DFT results

When Si substituting for P in Al2NP [P3m1] (1 in 9) is calculated with MACE-MPA-0 (machine-learned potential), the ΔE_sub is 2.3 eV. We ran PBEsol on Ni substituting for Li in LiHg3 [P63/mmc] (1 in 6) (remark: doubtful: it includes the strain energy of another functional's geometry) and found that its ΔE_sub is 1.8 eV. We ran WC on Pb incorporated on the Ba sublattice in Ba2MnO6Ti [Fm-3m] (1/8 substitution) (remark: not the ground state; doubtful: it includes the strain energy of another functional's geometry) and found that its ΔE_sub is 4.4 eV. When Se incorporated on the C sublattice in CN2Nb2W [P3m1] (1/4 substitution) is calculated with PBE, the ΔE_sub is 3.6 eV. When Mn substituting for Mg in MgFeB4 [P6/mmm] (1 in 4) is calculated with PET-OMat-S (machine-learned potential), the ΔE_sub is 0.1 eV. When Cd substituting for Ga (site 4 of 4) in Ga2SeS [P3m1] (1 in 16) is calculated with PBE+D4 (remark: doubtful: it includes the strain energy of another functional's geometry), the ΔE_sub is 1.1 eV. When In incorporated on the Ge sublattice in GeO8Si2Sn [Cmmm] (1/4 substitution) is calculated with PW91 (remark: doubtful: it includes the strain energy of another functional's geometry), the ΔE_sub is 2.0 eV. When S incorporated on the As sublattice in AsSb3Se3 [R3m] (1/4 substitution) is calculated with PBEsol+D3(BJ) (remark: doubtful: it includes the strain energy of another functional's geometry), the ΔE_sub is 0.9 eV.